Simulation summary

compound, system, functional, remark, result
COOH_ads → CO2_ads + H_ads on silicon-terminated Mo5Si3(110), -, harmonic transition-state theory on optB88-vdW//rev-vdW-DF2, the same calculation in rev-vdW-DF2 missed its lab check on barriers, "200 °C forward rate constant, log10(k/s⁻¹) 5.1; 300 °C forward rate constant, log10(k/s⁻¹) 6.4; 400 °C forward rate constant, log10(k/s⁻¹) 7.4; log₁₀(k_−1/s⁻¹), reverse step, per site with θ = 1 for each reacting adsorbate, T = 300 °C 2.7"
reaction Mo(CH2CHCH2)Cp(CO)2* → Mo(cyclo[CCHCHCHCH])(CH2CHCH2)(CO)2* + H* on Mo(110) precovered with 1.7 (Cp) per nm², 1.75 nm² cell, harmonic transition-state theory on optB88-vdW//rev-vdW-DF2, "the same calculation in rev-vdW-DF2 missed its lab check on clean surfaces' barriers; an adsorbed state may be short-lived; may be too fast, as any rise to the separated fragments isn't counted", "200 °C forward rate constant, log10(k/s⁻¹) -0.1; 300 °C forward rate constant, log10(k/s⁻¹) 2.1; 400 °C forward rate constant, log10(k/s⁻¹) 3.7"
the reaction Ru(MeCp)* → Ru* + (MeCp)* on Ru(0001), -, harmonic transition-state theory on rev-vdW-DF2, this method missed its lab check on barriers; DFT didn't follow the whole path, "200 °C forward rate constant, log10(k/s⁻¹) 4.8; 300 °C forward rate constant, log10(k/s⁻¹) 6.0; 400 °C forward rate constant, log10(k/s⁻¹) 6.8; log₁₀(k_−1/s⁻¹), reverse step, per site with θ = 1 for each reacting adsorbate, T = 300 °C 6.4"
the reaction SiH3SiH* → SiH3* + SiH* on Si-terminated tetragonal WSi2(112), -, harmonic transition-state theory on RPBE//rev-vdW-DF2, -, "200 °C forward rate constant, log10(k/s⁻¹) 6.0; 300 °C forward rate constant, log10(k/s⁻¹) 7.2; 400 °C forward rate constant, log10(k/s⁻¹) 8.0; log₁₀(k_−1/s⁻¹), reverse step, per site with θ = 1 for each reacting adsorbate, T = 300 °C 4.4"